DFT results

MgNi(OH)2Cl2 (P3m1, trigonal) by r²SCAN+U+rVV10 => field gradient Vzz (Mg) 1.03 ×10²¹ V/m², field gradient's asymmetry (Mg) 0.00, quadrupole coupling size (Mg) 4.97 MHz, highest NQR line (Mg) 1.49 MHz, field gradient Vzz (Ni) 0.139 ×10²¹ V/m², field gradient's asymmetry (Ni) 0.00
K2MnP2S7 (P-1, triclinic) by r²SCAN+rVV10 shifted to the HSE06 gap => refractive index at long wavelengths 2.34, electronic permittivity 5.49, refractive index at 589 nm 2.48, birefringence at long wavelengths 0.379, birefringence at 589 nm 0.427, onset of direct absorption at 1 per μm 1.23 eV
Sc2Ir (Fd-3m, cubic) by r²SCAN => wavelength (dip in reflectance) 670 nm, reflectance (dip in reflectance) 52 %
La2Zn4Al3Ge (P-4m2) by r²SCAN => electrons per atom (filled shells, Al 3p) 2.7, band centre from the Fermi level (filled shells, Al 3p) -2.64 eV, electrons per atom (filled shells, Ge 4s) 1.5, band centre from the Fermi level (filled shells, Ge 4s) -8.65 eV, electrons per atom (filled shells, Ge 4p) 3.2, band centre from the Fermi level (filled shells, Ge 4p) -3.35 eV
Ag3ZrF7 (Cm, monoclinic) by r²SCAN => distance to the next valence band 0.01 eV
Sr3(BO3)P (P63/mmc) by GW (G₀W₀@r²SCAN) => calculated band gap 3.51 eV
Rb3TbHo2Se6 (C2/m, monoclinic) by r²SCAN+rVV10 => nearest neighbours (Ho–Se) 2.86 Å, nearest neighbours (Tb–Se) 2.88 Å, nearest neighbours (Rb–Se) 3.39 Å
LaNi2Al3 (Cmcm, orthorhombic) by r²SCAN => mean interband ε2 from 800 to 2500 nm 34